Calculated properties

compound  space group  system  theory  remark  result
methylated a-SiO2 representing SiOCH, with surface densities of 2.8 nm⁻² for Si-CH3 and 1.4 nm⁻² for OH  -  reaction O-H* + EtI → O-C2H5* + HI (EtI = iodoethane), A = 1.45 nm² per cell  optB88-vdW//r2SCAN+rVV10  not checked against measurements; one patch of a glass that a learned potential made; the slab may have a lower form  reaction energy (from the separated reactants to the adsorbed products) -0.19 eV; reaction energy (from the separated reactants to the separated products) 0.14 eV; desorption energy of the gaseous product 0.34 eV
hexagonal Ru  No. 194  substitutional Cu dopant (Cu_Ru)  RPBE on r2SCAN geometries  not checked against measurements  solution energy (against bulk Cu) 0.89 eV